DFT results

r2SCAN+SOC run on RhCu5 [R32] finished: calculated band-gap energy = 0.00 eV
HSE06 run on Cs2RbMg3H9 [R-3m], -2% uniaxial strain along [11-20] finished: calculated band-gap energy = 3.84 eV
HSE06+D3(BJ) run on 1T-platinum(IV) sulfide, at 4.5 GPa finished: calculated band-gap energy = 0.00 eV [measured: PtS2 (P-3m1) at ambient pressure: band gap 0.95 eV (layer-type structure)]
r2SCANh run on ordered In0.6Al0.4As [No. 160] finished: calculated band-gap energy = 1.17 eV
PBE0 run on Bi1 Lu1 O3 [No. 148] finished: calculated band-gap energy = 4.38 eV
AM05 run on Mg1 Si2 Y1 Zn1 [No. 47] finished: calculated band-gap energy = 0.00 eV
WC run on ordered Ta0.5Nb0.5As2 [No. 8], +1.5% uniaxial strain along [001] finished: calculated band-gap energy = 0.00 eV
rMS-RPBEl run on MgLa2Y [P4mm] finished: calculated band-gap energy = 0.00 eV
BLYP run on AgSbS2 [Pnma] finished: calculated band-gap energy = 1.34 eV [measured: AgSbS2 (phase not stated): band gap 1.73 eV]
sX-LDA run on F5 Ge1 Sb1 [No. 15] finished: calculated band-gap energy = 3.29 eV
LDA run on Ag1 Au1 Mg2 Sr1 [No. 42] finished: calculated band-gap energy = 0.00 eV
evGW@r2SCAN run on KAg3HfSe4 [P-43m] finished: calculated band-gap energy = 2.48 eV
TM run on Ag1 Na1 Se1 [No. 67] (remark: doubtful: it relaxed to a cell whose proportions differ from the given one's by over 8%) finished: calculated band-gap energy = 1.98 eV
BEEF-vdW run on Ta2 Ti2 W3 [No. 166] finished: calculated band-gap energy = 0.00 eV
QSGW run on Al2 Ru1 Ti1 [No. 216] finished: calculated band-gap energy = 0.81 eV
PBEsol run on Al1 As1 In2 P2 [No. 119], at 3 GPa finished: calculated band-gap energy = 1.08 eV
HSE06 run on Al3 Cu1 Nb1 W1 [No. 160] finished: calculated band-gap energy = 0.00 eV
RS-DDH run on Cd1 Cs1 Li1 S2 [No. 119] finished: calculated band-gap energy = 3.65 eV
HSE06 run on Y2CS [P63/mmc] finished: calculated band-gap energy = 0.67 eV
HSE06 run on LiNbO3-type NiPbO3 (remark: doubtful: the cells may be in different spin or electronic states, so their differences needn't come from the stated change) finished: calculated band-gap energy = 0.00 eV
BEEF-vdW run on Ti4ZnCoN2 [Amm2], -1.2% biaxial strain in the (010) plane finished: calculated band-gap energy = 0.00 eV
HSE12 run on Ba4 Bi2 O1 [No. 107] finished: calculated band-gap energy = 1.33 eV
HSE12 run on ZnGa2SiN4 [Pmm2] finished: calculated band-gap energy = 2.84 eV
DD-PBE0+SOC run on Au1 Br3 Cs2 Rb2 [No. 65] finished: calculated band-gap energy = 5.18 eV